DFT results

Zn2MgP2 (P-3m1), (10-10) surface plane by DFT (r2SCAN) -> surface energy σ 0.7 J/m^2
ZnK2Te2 (Ibam), (110) surface plane by r2SCAN+rVV10 -> surface energy σ 0.3 J/m^2
GaFe4Mn (P-1), (01-2) surface plane by DFT (r2SCAN) -> surface energy σ 2.1 J/m^2
OsGe (P213), (110) surface plane by DFT (r2SCAN) -> surface energy σ 1.8 J/m^2